Calculated properties

CuCd2InS4 (Cm); r2SCAN meta-GGA; mean distance from the Cu site to its 4 nearest neighbours: 2.349 Å
CuZnInSe3 (Cm); DFT (PBEsol); mean distance from the Cu site to its 4 nearest neighbours: 2.395 Å